Calculated properties

Task: estimate the PET-OMat-S (machine-learned potential) result for Rh5Co7 [P3m1].
Answer: bulk modulus B_0 165 GPa

Q: What does PET-OMat-S+D3(BJ) (machine-learned potential) give for MgCd4S5 [I-4m2]?
A: The bulk modulus B_0 is 58 GPa.

Q: What does DFT-PBEsol give for SrAgCu2Sb2 [P-3m1]?
A: The bulk modulus B_0 is 64 GPa.

Q: What does PET-OMat-S (machine-learned potential) give for Pd4Ni4Pt [I4/mmm]?
A: The bulk modulus B_0 is 182 GPa.

Q: What does rVV10 give for Cu2TeBr6 [R-3]?
A: The bulk modulus B_0 is 20 GPa.

Q: What does PET-OMat-S (machine-learned potential) give for InAlS2 [C2] (remark: doubtful: it relaxed to a cell whose proportions differ from the given one's by over 8%)?
A: The bulk modulus B_0 is 8 GPa.

Task: estimate the DFT-PBEsol result for Ni12ZnSb3 [P4/mmm].
Answer: bulk modulus B_0 195 GPa

Q: What does PET-MAD-S 1.6 (machine-learned potential) give for Y4InSe2S [I4/mmm]?
A: The bulk modulus B_0 is 75 GPa.

Q: What does DFT-PBEsol give for Cd2SPo [I-42d]?
A: The bulk modulus B_0 is 47 GPa.

Task: estimate the PET-OMat-S (machine-learned potential) result for Ag2Cu4AsPS8 [Pm].
Answer: bulk modulus B_0 67 GPa

Task: estimate the PET-OMat-S (machine-learned potential) result for Ba2SrCaS4 [Cmmm].
Answer: bulk modulus B_0 45 GPa

Task: estimate the MACE-MPA-0 (machine-learned potential) result for Cd6Te5Se [I222].
Answer: bulk modulus B_0 42 GPa

Task: estimate the DFT-PBEsol result for Zr2Ni3CuGa2 [P3m1].
Answer: bulk modulus B_0 161 GPa

Q: What does DFT-PBEsol give for Hf6C3N2O [C2/m]?
A: The bulk modulus B_0 is 254 GPa.

Q: What does MACE-MPA-0 (machine-learned potential) give for SrCuCo2F8 [Cmmm]?
A: The bulk modulus B_0 is 60 GPa.

Task: estimate the DFT-PBEsol result for TiV6Mn2 [C2/m].
Answer: bulk modulus B_0 209 GPa

Task: estimate the MACE-MPA-0 (machine-learned potential) result for Zr3Pt2PdAlIn2 [Amm2].
Answer: bulk modulus B_0 122 GPa

Task: estimate the PET-OMat-S (machine-learned potential) result for NaLaTl2I6 [R3].
Answer: bulk modulus B_0 11 GPa

Q: What does DFT-r2SCAN give for CaCuBi [Pnma] (remark: doubtful: it relaxed to a cell whose proportions differ from the given one's by over 8%)?
A: The bulk modulus B_0 is 50 GPa.

Q: What does SevenNet-0 (machine-learned potential) give for Zr6CO2 [P-31m]?
A: The bulk modulus B_0 is 144 GPa.

Q: What does PET-MAD-S 1.6 (machine-learned potential) give for HfMoS2TeSe [Imm2]?
A: The bulk modulus B_0 is 45 GPa.

Q: What does MACE-MPA-0 (machine-learned potential) give for Sc5Bi2Sb2Te [C2/m]?
A: The bulk modulus B_0 is 62 GPa.

Q: What does DFT-PBEsol give for Nb5Pd2 [I4/mmm]?
A: The bulk modulus B_0 is 195 GPa.

Q: What does DFT-r2SCAN give for MgYAgAu [I4/mmm]?
A: The bulk modulus B_0 is 78 GPa.

Task: estimate the DFT-PBEsol result for Mg2Cd3S4Se [Imm2].
Answer: bulk modulus B_0 58 GPa

Q: What does SevenNet-0 (machine-learned potential) give for Nb8V [I4/mmm]?
A: The bulk modulus B_0 is 175 GPa.

Task: estimate the PET-OMat-S (machine-learned potential) result for Hf2Zr5TiC4N4 [C2/m].
Answer: bulk modulus B_0 229 GPa

Task: estimate the PET-OMat-S (machine-learned potential) result for Mn4Al4Si3Ge [I4mm].
Answer: bulk modulus B_0 134 GPa

Q: What does PET-MAD-S 1.6+D3(BJ) (machine-learned potential) give for ZrPtSe4 [C2/m]?
A: The bulk modulus B_0 is 32 GPa.

Task: estimate the PET-MAD-S 1.6 (machine-learned potential) result for LiNbO3-type ZnTiO3.
Answer: bulk modulus B_0 185 GPa

Q: What does DFT-r2SCAN give for SrCaAg2O4 [P-1]?
A: The bulk modulus B_0 is 98 GPa.

Task: estimate the MACE-MPA-0 (machine-learned potential) result for NiPt3Si8 [Pm-3m].
Answer: bulk modulus B_0 146 GPa